Q: What does HISS give for Ir2Rh (001) (space group Immm, No. 71) (12.1 Å slab) (remark: doubtful: it includes the strain energy of another functional's geometry)?
A: The surface energy is 3.72 J/m².

Q: What does HISS give for AgCu4Al3 (space group P3m1, No. 156)?
A: The density of states within about 0.2 eV of the Fermi level is 0.214 states/eV per atom.